Calculated properties

Q: What does r2SCAN give for AlIn3SbTe3 (Immm) (remark: doubtful: the cell and its end members may not have kept one structure)?
A: The In4SbTe3–Al4SbTe3 mixing energy (I4/mmm endmembers as reference) is 15.72 meV atom⁻¹.